formula & functional & minimum adatom–Os distance at the TS of the lowest-barrier hop [Å] & z_TS − z_top(clean) for the lowest-barrier hop [Å] & Bader charge at the transition state for the most favourable hop [e] & absolute Hirshfeld spin moment of the adatom at the saddle point of the easiest hop [μ_B] \\
\hline
Ge_1 on Os(0001) & r2SCAN+rVV10 & 2.48 & 2.03 & 0.28 & 0.00 \\